r2SCAN meta-GGA predicts that the Ta-Au compound TaAu$_{3}$ in P6$_{3}$/mmc has a volume per atom of 17.5 Å^3/atom.